Within r2SCAN, C1 Ta1 W1 (R3m, No. 160) is found to have a ΔH_f of -0.27 eV per atom.

Within MACE-MPA-0 (machine-learned potential), L12 Pt3Ag is found to have a ΔH_f of 0.06 eV per atom.

Al1 Co1 Ni1 Ta1 (P4mm, No. 99) was studied in PBEsol, where its ΔH_f equals -0.44 eV per atom.

Within PBEsol, Al1 Co1 Cu2 (P4mm, No. 99) is found to have a ΔH_f of -0.15 eV per atom.

ordered Ge0.5Si0.5C (P-4m2, No. 115) was studied in PBEsol, where its ΔH_f equals 0.05 eV per atom.

Mo1 Nb1 (Pm-3m, No. 221) was studied in PBEsol, where its ΔH_f equals -0.13 eV per atom.

Na5 Rb1 (P-3m1, No. 164) was studied in MACE-MPA-0 (machine-learned potential), where its ΔH_f equals 0.03 eV per atom.

Sc2InN3 (P-3m1) was studied in SCAN (remark: doubtful: it includes the strain energy of another functional's geometry), where its ΔH_f equals -1.41 eV per atom.